Computed values

Au5Cu (P4/mmm) | r2SCAN+SOC | DOS within ~0.2 eV of E_F: 0.265 states/eV per atom
Ag9In2Bi (No. 123), neutral Ag monovacancy (site 2 of 4), simulation box of 24 atoms | GGA-PBEsol | DOS within ~0.4 eV of E_F: 0.304 states/eV per atom
K2PtSb2 (No. 63) | HISS | theoretical lowest direct band-gap energy E_dir: 1.313 eV
HgC4N2H4Br2 (No. 12), neutral C monovacancy, relative to the pure elements, supercell of 26 atoms | HSE06+D3(BJ) (remark: doubtful: it includes the strain energy of another functional's geometry) | formation energy E_f: 3.06 eV
In4NAs3 (No. 4) | r²SCAN | unit-cell parameter a: 7.134 Å | cell parameter along the b axis: 7.126 Å | c-axis lattice parameter: 7.149 Å
BaCo2N2(101) (No. 140), 10.0-Å-thick slab | PET-OMat-S (machine-learned potential) | surface formation energy: 0.84 J/m^2
MgScPt (No. 62), neutral Sc antisite on the Mg site, relative to the pure elements, supercell of 24 atoms | r2SCAN-L (remark: doubtful: it includes the strain energy of another functional's geometry) | formation energy E_f: -0.04 eV
Hf2NbS3Te3 (No. 156), Sb atom occupying a Te lattice site (site 2 of 3), site fraction 1/12 | r2SCAN+rVV10 | DOS within ~0.4 eV of E_F: 0.423 states/eV per atom
NaAcTe2, (11-20) thin film, approximately 9 Å thick, {110} in cubic notation, with bismuth replacing the outermost actinium | HSE | electron affinity (EA): 3.72 eV
La3SnSb2(010) (No. 71), 9.7-Å-thick slab | AM05 | surface formation energy: 0.61 J/m^2
HgAlSCl (P3m1) | HSE06+D3(BJ) | theoretical largest E_g near the Fermi energy: 1.709 eV | theoretical gap between the highest occupied and lowest unoccupied levels: 1.709 eV
Zn2HfO4 (Pbam) | SevenNet-0 (machine-learned potential) | bulk elastic modulus: 150 GPa
W3MoGeSi7 (No. 44) | vdW-DF3-opt2 | DOS within ~0.4 eV of E_F: 0.141 states/eV per atom
Ti2Pt9Pd (No. 123), Cu atom occupying a Pt lattice site (site 3 of 4), site fraction 1/18 | HISS | DOS within ~0.4 eV of E_F: 0.456 states/eV per atom
Co3CuS8 (No. 148), Al atom occupying a Co lattice site, site fraction 1/6 | PBEsol+DMFT | maximum dynamically screened moment of a d shell in the paramagnetic state: 0.776 μB | max. d-shell μ_inst: 1.502 μB
Pb7Se6Te(100) (No. 12), 13.6-Å-thick slab | HISS | theoretical band gap E_g: 1.45 eV